First-principles data

Calculations on tetragonal Cu1 Hf1 in P4/nmm, #129 (on the lattice of HfPd) with DFT-LDA yield a D(E) averaged from about 0.2 eV below to about 0.2 eV above E_F of 0.577 states/eV per atom and a Fermi-surface average of v_F of 4.400 10⁵ m/s.
Calculations on rhombohedral Al4 As4 Hg1 Se1 in R3m, #160 with optB88-vdW yield an electron band mass of 0.09 m_0.